HSE06 on r²SCAN geometries gives a Ga atom (bonded to 4 O; 3.95 Å from the defect) at an O vacancy holding one H (charge +1; as H on metal; the missing O was bonded to 2 In, 1 Ga and 1 Zn; nearest metals Ga at 2.0 Å, In at 2.3 Å, Zn at 2.3 Å, In at 2.4 Å and Zn at 3.3 Å) in InGaZnO4 in the amorphous phase (remark: such values missed their lab check; a learned potential made the glass) a ⁷¹Ga QCC (C_Q) of -19.0 MHz.